First-principles data

1. Y2LuAlN [P4/mmm]: MACE-MPA-0 (machine-learned potential) mixing energy relative to Y3AlN and Lu3AlN in the Pm-3m structure 4.449 meV per atom